Crystal  Symmetry  Functional  E_hull [meV atom⁻¹]  Cohesive energy Ec [eV per atom]  Density [g/cm³]  Formation energy with SOC [eV per atom]
Na3Tl5I8  R-3m  r2SCAN+rVV10  25  2.65  5.64  -0.922